First-principles data

crystal & space group & theory & remark & ΔH_f [eV per atom] \\
\hline
GaB3N2As2 & R3m & DFT (PBEsol) & - & -0.15 \\
NiAl6 & I4/mmm & PET-OMat-S (machine-learned potential) & - & -0.17 \\
RuCo2PdSi8 & P4/mmm & SevenNet-l3i5 (machine-learned potential) & doubtful: it relaxed to a cell whose proportions differ from the given one's by over 8% & -0.43 \\
MgZnO2 & C2/m & DFT-LDA & doubtful: it includes the strain energy of another functional's geometry & -2.30 \\
Mg2ZrGeO6 & Pmm2 & DFT (PBEsol) & - & -2.39 \\
Hf4Al3C6 & P63/mmc & MACE-MPA-0 (machine-learned potential) & - & -0.71 \\
MnCo2B2O6 & Pnnm & PBE+U & - & -2.12 \\
W2Hf2S7Se & Pm & r2SCAN+D3(BJ) & - & -1.14 \\
Ca4As2Se & P-6m2 & MACE-MPA-0 (machine-learned potential) & - & -1.15 \\
ScBAl2N4 & Pm & MACE-MPA-0 (machine-learned potential) & - & -1.16 \\
EuPtAlZn2 & Imm2 & r2SCAN meta-GGA & doubtful: it includes the strain energy of another functional's geometry & -0.65 \\
LiV2ZnO6 & R3 & PBE+U & - & -2.27 \\
Tl3BrI2 & P4/mmm & DFT (PBEsol) & - & -0.77 \\
Ga4NP2Sb & P-4m2 & DFT (PBEsol) & doubtful: it includes the strain energy of another functional's geometry & -0.15 \\
ZrV3Si4 & Pm & DFT (PBE) & - & -0.48 \\
ZrNb5N6 & C2/m & PET-OMat-S (machine-learned potential) & - & -1.09 \\